Crystal & Space group & Case & Theory & Remark & Result & experiment \\
\hline
ReSSe & F-43m, #216 & - & HISS & - & directionally averaged hole effective mass (harmonic mean) 0.485 mₑ & - \\
chalcopyrite CuGaSe2 & I-42d, #122 & - & DFT (PBEsol) & - & formation energy per atom -0.5 eV atom⁻¹ & formation enthalpy -316.6 kJ/mol \\
Mg5Zn2O7 & I4/mmm, #139 & - & DFT (PBEsol) & - & directionally averaged hole effective mass (harmonic mean) 0.836 mₑ; modulus of rigidity (Hill average) 108.4 GPa; modulus of elasticity (Hill average) 267.7 GPa; elastic tensor component C11 323.0 GPa; elastic tensor component C12 69.81 GPa & - \\
FeCoTe2 & P-3m1 & - & r2SCAN meta-GGA & - & density of states within about 0.4 eV of the Fermi energy 0.904 states/eV per atom; highest Gamma-point phonon wavenumber of the calculated cell 225.4 cm^-1; mixing enthalpy with respect to P63/mmc CoTe and P63/mmc FeTe 138.4 meV/atom & - \\
GeSiO4 & Cmmm & +2% biaxial strain in the (001) plane, other dimensions held & HSE06+BSE & - & index of refraction n at a wavelength of 589 nm accounting for electron-hole attraction 1.979 & - \\
HInSe2 & R3m, #160 & - & PBEsol+D3(BJ) & doubtful & effective mass of electrons 0.07 mₑ & - \\
PdRh2 & I4/mmm, #139 & - & DFT (PBEsol) & - & formation energy per atom 0.1 eV atom⁻¹ & - \\
Al3PAsSb & Imm2 & - & DFT-LDA & - & formation energy per atom -0.4 eV atom⁻¹ & - \\
Au2CdSiS3Te & Cm, #8 & - & DFT-LDA & doubtful: the gap is so narrow that the bands may be crossed or inverted & theoretical band-gap energy 0.1 eV & - \\
Ti2MnRu & Fm-3m & - & PET-OMat-S (machine-learned potential) & - & volume 14 Å³ per atom & - \\
black P & Cmce, #64 & -0.75% [100] uniaxial strain & r2SCAN+D3(BJ) & - & theoretical band-gap energy 0.0 eV & unstrained P (A17, Cmce): band gap 0.3 eV \\
Ti2NbMoN2 & P4mm, #99 & - & AM05 & doubtful: it includes the strain energy of another functional's geometry & mixing enthalpy with respect to P4/nmm TiMoN and P4/nmm TiNbN 47.44 meV/atom & - \\